Q: What does rev-vdW-DF2 give for Ru(C2H4)F4* → RuF4* + C2H4* on Ru(0001) (remark: this method missed its lab check)?
A: The E$_{TS}$ − E$_{IS}$, with the adsorbed reactant as initial state is 0.64 eV.

Task: estimate the optB88-vdW//rev-vdW-DF2 result for the reaction MoCp(CO)(NO)* → MoCp(NO)* + CO* on Mo(111) (remark: the same calculation in rev-vdW-DF2 missed its lab check; a reactant or product has no intact minimum; further bonds break past the saddle).
Answer: E$_{TS}$ − E$_{IS}$, with the adsorbed reactant as initial state 0.26 eV